Simulation summary

With r2SCAN, we obtain for NiAu₃₀ZnTl₁₆As₄P₂₈ (space group Pm, monoclinic) a theoretical density of 10.08 g/cm^3, a formation energy ΔEcp relative to the most competing phases of 29 meV atom⁻¹, a cohesive energy per atom of 3.27 eV atom⁻¹ and a density of states at the Fermi level of 0.32 per eV per atom.
Calculations on TlSe-type TlInS₂ (space group I4/mcm, tetragonal) with r2SCAN+rVV10 yield a theoretical density of 6.29 g/cm^3, a formation energy ΔEcp relative to the most competing phases of 30 meV atom⁻¹ and a cohesive energy per atom of 3.47 eV atom⁻¹.
Calculations on PbCd2O4 (space group Pbam) with r2SCAN yield a theoretical density of 8.78 g/cm^3, a formation energy ΔEcp relative to the most competing phases of -14 meV atom⁻¹ and a cohesive energy per atom of 3.51 eV atom⁻¹.
With r2SCAN, we obtain for HfTa2B2 (space group P42/mnm) a theoretical density of 14.20 g/cm^3, a formation energy ΔEcp relative to the most competing phases of 58 meV atom⁻¹, a cohesive energy per atom of 7.58 eV atom⁻¹ and a density of states at the Fermi level of 0.41 per eV per atom.
Experimentally, LaNiO3 (perovskite, R-3c) has a density of 7.212 g/cm³ (from unit-cell volume). Calculations on LaNiO₃ (space group R3̄, rhombohedral) with r2SCAN yield a theoretical density of 7.09 g/cm^3, a formation energy ΔEcp relative to the most competing phases of 49 meV atom⁻¹ and a cohesive energy per atom of 5.86 eV atom⁻¹.
With r2SCAN, we obtain for Zr₄AlPb₂N₂ (space group P6₃/mmc, hexagonal) a theoretical density of 7.87 g/cm^3, a cohesive energy per atom of 5.61 eV atom⁻¹ and a density of states at the Fermi level of 0.399 per eV per atom.
With r2SCAN, we obtain for Zr2NiP2 (space group P63/mmc) a theoretical density of 6.27 g/cm^3, a formation energy ΔEcp relative to the most competing phases of -45 meV atom⁻¹, a cohesive energy per atom of 5.98 eV atom⁻¹ and a density of states at the Fermi level of 0.15 per eV per atom.
With r2SCAN, we obtain for NaLa₄AgO₈ (space group Cmmm, orthorhombic) (spin polarisation off) a theoretical density of 6.41 g/cm^3 and a cohesive energy per atom of 5.92 eV atom⁻¹.